Simulation summary

1. wurtzite GaN [P6<sub>3</sub>mc, no. 186], pair made of a B dopant on a Ga site and a Mg dopant on a Ga site, charge 0, spin 1/2, about C1 symmetry, nucleus: Ga with 4 N at 1.93 to 1.96 Å, 3.5 Å from the atom with the most spin: PBEsol on HSE06 geometries ⁶⁹Ga quadrupole coupling constant 3.43 MHz, spin-up minus spin-down electron count in the atom's Voronoi cell -0.001 electrons